Simulation summary

Compound  Space group  Case  Functional  Remark  Result  measured
Pt4Ni4Ge5Si3  Cm, #8  -  DFT-LDA  -  density of states within about 0.4 eV of the Fermi level 0.329 states/eV per atom  -
D019 MoCo3  -  Sb on the Co site, on 1 of 18 sublattice sites  HSE  -  density of states within about 0.4 eV of the Fermi level 0.401 states/eV per atom; spin polarisation near the Fermi level 12.59 %; net spin moment of the cell 35.87 μB; largest spin moment on one atom 2.254 μB  -
2H-zinc selenide  -  C on the Zn site, on 1 of 18 sublattice sites  B1WC  -  computed widest gap near the Fermi level 1.946 eV; computed gap between filled and empty levels 1.946 eV  undoped ZnSe (wurtzite, P63mc): band gap = 2.8 eV (300 K, direct)
ordered In0.5Al0.5P  P-4m2, #115  neutral antisite P on the In sublattice, 32-atom supercell, elemental reference states  PET-OMAD-S (machine-learned potential)  -  defect formation energy 1.83 eV  -
Ag2ZnGeS4  Pmn21  (110) surface, 10.2 Å film  HSE  -  computed band gap 2.57 eV  bulk Ag2ZnGeS4 (tetragonal, I-42m): band gap = 2.5 eV
Mg5Sc4  I4/mmm, #139  (101) surface plane, 8.4-Å-thick slab  TM  doubtful: it includes the strain energy of another functional's geometry  surface energy 1.39 J/m2  -
Y4Bi3  I-43d, #220  Cd on the Bi site, on 1 of 12 sublattice sites  GGA-PBEsol  -  density of states within about 0.4 eV of the Fermi level 0.911 states/eV per atom  -
Fe3Al2Si  P63/mmc  neutral Al vacancy, 36-atom cell  DFT-LDA  -  density of states within about 0.4 eV of the Fermi level 0.698 states/eV per atom; spin polarisation near the Fermi level -39.68 %; net spin moment of the cell 27.81 μB; largest spin moment on one atom 1.704 μB  -
V3W5  P4/mmm, #123  -  GGA-PBEsol  -  lowest optical phonon at the zone centre (negative if imaginary) 59.73 cm⁻¹  -
BaScAu  P4/nmm, #129  (100) surface plane, 12.0-Å-thick slab  rev-vdW-DF2  -  work function 2.71 eV  -
SrMgAu2Ge2  P-3m1, #164  (11-20) surface plane, 6.6-Å-thick slab  r²SCAN  -  surface energy 0.89 J/m2  -
AuSbS2  P-1  Cd substituting for Sb, 1 in 8  r²SCAN  doubtful: it includes the strain energy of another functional's geometry  substitution energy 0.43 eV  -
ordered TiGe0.5Si1.5  Pmm2, #25  (110) surface plane, 4.5-Å-thick slab  r²SCAN  -  work function 3.93 eV  -
CoWP2  P63/mmc, #194  (11-20) surface plane, 8.2-Å-thick slab  r²SCAN  -  surface energy 2.45 J/m2  -
Sr4PbSe5  I4/m  (100) surface, 19.6 Å film  r²SCAN+rVV10  -  ionization energy 4.46 eV  -
Ni2CuIn2  P-3m1, #164  (10-10) surface plane, 10.7-Å-thick slab  HSE  -  work function 4.19 eV  -